Computed values

Crystal	Case	Method	Remark	Isotropic ²⁷Al HFCC [MHz]	²⁷Al dipolar hyperfine coupling b (A∥ = a_iso + 2b) [MHz]
2H-aluminum nitride	(V_N + Si_Al) complex, charge -1, spin 1/2, about Cs symmetry, nucleus: Al with 4 N at 1.89 to 1.91 Å, 3.33 Å from the atom with the most spin, mean of 2 alike	DD-PBE0 on HSE06 geometries	the isotropic part lacks core polarization	17.9	1.11